crystal	space group	case	method	remark	result
Rb3NbSe2Te2	Fmm2	-	HISS	-	compression modulus 13 GPa
Ti2AgAl3(010) surface	Cmmm	6.2 Å thick film	LDA	-	DOS near EF (about ±0.2 eV) 1.076 states/eV per atom
MoSeTe	Pnnm	atomically thin sheet, thickness of 3 layers	HSE06+D3	-	calculated bandgap energy 1.48 eV
LiCa4B3N6	Im-3m	antimony on the calcium site, doped with 12.5% antimony	PBEsol	doubtful	cell spin magnetic moment 0.110 μB; maximum local spin moment 0.020 μB